DFT results

## amorphous In-Ga-Zn-O (In:Ga:Zn = 1:1:2), O vacancy (charge +1; the missing O was bonded to 1 In, 1 Ga and 2 Zn; nearest metals Zn at 1.9 Å, Zn at 1.9 Å, In at 2.2 Å, Ga at 2.9 Å and Ga at 3.6 Å)
r2SCAN results
remark: not checked against measurements; a learned potential made the glass; it may ionize in a larger cell; this form is never the stable one in HSE06
In, Ga and H hyperfine-induced ESR width (SD of the full spectrum about its centre): 26.4 mT
root-mean-square width of the entire electron spin resonance spectrum arising from indium, gallium and hydrogen hyperfine interactions (neglecting the nucleus that broadens it most): 18.2 mT
participation ratio (PR) of the spin density as a fraction of a roughly 160-atom cell: 0.074

## amorphous In-Ga-Zn-O (In:Ga:Zn = 3:1:1), O vacancy (charge +1; the missing O was bonded to 3 In; nearest metals In at 2.1 Å, In at 2.1 Å, In at 2.1 Å, Ga at 3.5 Å and In at 3.8 Å)
r2SCAN results
remark: not checked against measurements; a learned potential made the glass; this form is never the stable one in HSE06
In, Ga and H hyperfine-induced ESR width (SD of the full spectrum about its centre): 153.8 mT
root-mean-square width of the entire electron spin resonance spectrum arising from indium, gallium and hydrogen hyperfine interactions (neglecting the nucleus that broadens it most): 95.7 mT
participation ratio (PR) of the spin density as a fraction of a roughly 170-atom cell: 0.078

## In-Ga-O in the amorphous phase (In:Ga at. ratio 1:2), O vacancy (charge +1; the missing O was bonded to 1 In and 3 Ga; nearest metals In at 2.0 Å, Ga at 2.1 Å, Ga at 2.2 Å, Ga at 2.4 Å and Ga at 3.1 Å)
r2SCAN results
remark: not checked against measurements; a learned potential made the glass; this form is never the stable one in HSE06
In, Ga and H hyperfine-induced ESR width (SD of the full spectrum about its centre): 499.6 mT
root-mean-square width of the entire electron spin resonance spectrum arising from indium, gallium and hydrogen hyperfine interactions (neglecting the nucleus that broadens it most): 19.8 mT
participation ratio (PR) of the spin density as a fraction of a roughly 180-atom cell: 0.038

## amorphous In-Ga-Zn-O (In:Ga:Zn = 2:3:1), O vacancy holding one H (charge 0; as H on metal; the missing O was bonded to 1 In, 1 Ga and 1 Zn; nearest metals In at 1.9 Å, Zn at 2.1 Å, Ga at 2.3 Å, In at 3.3 Å and In at 3.4 Å)
r2SCAN results
remark: not checked against measurements; a learned potential made the glass; it may ionize in a larger cell; this form is never the stable one in HSE06
In, Ga and H hyperfine-induced ESR width (SD of the full spectrum about its centre): 139.7 mT
root-mean-square width of the entire electron spin resonance spectrum arising from indium, gallium and hydrogen hyperfine interactions (neglecting the nucleus that broadens it most): 35.9 mT
participation ratio (PR) of the spin density as a fraction of a roughly 170-atom cell: 0.024

## amorphous In-Ga-Zn-O (In:Ga:Zn = 2:1:3), O vacancy (charge +1)
r2SCAN results
remark: not checked against measurements; a learned potential made the glass; such forms are almost never the stable ones; most sites may ionize in a larger cell; some sites aren't minima in HSE06
square root of the second central moment of the full In, Ga and H EPR hyperfine pattern (mean over 17 sites): 236.2 mT
minimum standard deviation of the full EPR spectrum due to In, Ga and H hyperfine coupling among 17 sites: 38.9 mT
second-moment width √M2 of the whole EPR spectrum from In, Ga and H hyperfine couplings (highest of 17 sites): 487.4 mT
site-to-site scatter (1σ, 17 sites) in the standard deviation of the entire EPR pattern arising from In, Ga and H hyperfine interactions: 147.1 mT

## amorphous In-Ga-Zn oxide (In:Ga:Zn = 1:1:4), O vacancy holding one H (charge 0; as H on metal; the missing O was bonded to 2 In and 2 Zn; nearest metals In at 1.9 Å, In at 2.2 Å, Zn at 2.3 Å, Zn at 2.5 Å and In at 3.5 Å)
HSE06 on r2SCAN geometries results
remark: not checked against measurements; a learned potential made the glass; it may ionize in a larger cell; this form is never the stable one in HSE06
In, Ga and H hyperfine-induced ESR width (SD of the full spectrum about its centre): 280.6 mT
root-mean-square width of the entire electron spin resonance spectrum arising from indium, gallium and hydrogen hyperfine interactions (neglecting the nucleus that broadens it most): 112.4 mT
participation ratio (PR) of the spin density as a fraction of a roughly 160-atom cell: 0.051

## In-Zn-O in the amorphous phase (In:Zn at. ratio 1:2), interstitial H (charge 0; as H on metal; nearest metals Zn at 1.7 Å, Zn at 1.8 Å, In at 2.3 Å, In at 2.7 Å and Zn at 3.5 Å)
HSE06 on r2SCAN geometries results
remark: not checked against measurements; a learned potential made the glass; this form is never the stable one in HSE06
In, Ga and H hyperfine-induced ESR width (SD of the full spectrum about its centre): 21.0 mT
root-mean-square width of the entire electron spin resonance spectrum arising from indium, gallium and hydrogen hyperfine interactions (neglecting the nucleus that broadens it most): 14.0 mT
participation ratio (PR) of the spin density as a fraction of a roughly 160-atom cell: 0.046

## amorphous In-Ga-Zn-O (In:Ga:Zn = 1:3:6), O vacancy (charge +1; the missing O was bonded to 1 In, 1 Ga and 1 Zn; nearest metals In at 2.1 Å, Ga at 2.2 Å, Zn at 2.4 Å, Zn at 3.2 Å and Ga at 3.2 Å)
HSE06 on r2SCAN geometries results
remark: not checked against measurements; a learned potential made the glass; it may ionize in a larger cell; this form is never the stable one in HSE06
In, Ga and H hyperfine-induced ESR width (SD of the full spectrum about its centre): 506.1 mT
root-mean-square width of the entire electron spin resonance spectrum arising from indium, gallium and hydrogen hyperfine interactions (neglecting the nucleus that broadens it most): 28.6 mT
participation ratio (PR) of the spin density as a fraction of a roughly 150-atom cell: 0.033